compound & space group & case & method & remark & result \\
\hline
LiZrNbAg & No. 25 & +2% equibiaxial strain in (100) & r2SCAN & doubtful & energy relative to the unstrained cell 5.989 meV/atom \\
ZnCd2WN4 & Pc & +1.5% biaxial strain in the (001) plane, other dimensions held & SevenNet-0 (machine-learned potential) & - & energy relative to the unstrained cell 4.154 meV/atom; mean in-plane stress, positive in tension 2.896 GPa \\
Zr2Fe3Ga & No. 194 & +0.8% equibiaxial strain in (10-10) & SevenNet-l3i5 (machine-learned potential) & - & energy relative to the unstrained cell 1.193 meV/atom; mean in-plane stress, positive in tension 1.580 GPa \\
SnSi4Ge11 & Pm & -1% biaxial strain in the (010) plane & PBEsol & - & energy relative to the unstrained cell 2.272 meV/atom; mean in-plane stress, positive in tension -1.562 GPa \\
CsYCdSe3 & No. 63 & -1% equibiaxial strain in (010) & PET-OMAD-S (machine-learned potential) & - & energy relative to the unstrained cell 1.357 meV/atom; mean in-plane stress, positive in tension -0.724 GPa \\
cubic LaAlO3 & - & +1% biaxial strain parallel to (001), zero out-of-plane strain & LAK & - & energy relative to the unstrained cell 2.585 meV/atom; mean in-plane stress, positive in tension 4.618 GPa \\
ZrPI & - & sheet, +2% biaxial strain in its plane & PET-MAD-S 1.6 (machine-learned potential) & - & energy relative to the unstrained cell 7.853 meV/atom; mean in-plane stress, positive in tension 1.359 N/m \\
In2Te5 & No. 87 & ε = +2.25% along [001], all other strain components zero & PBEsol & - & energy relative to the unstrained cell 2.701 meV/atom; uniaxial stress, positive in tension 1.145 GPa \\